Simulation summary

Task: estimate the LDA (VWN) result for Mg₂LaNi₉ [R3̄m] (remark: doubtful).
Answer: net moment 0.00 μB per atom

Task: estimate the PBEsol result for Pb5Sn2Se2Te5 [R3m].
Answer: volume 31.3 Å³ per atom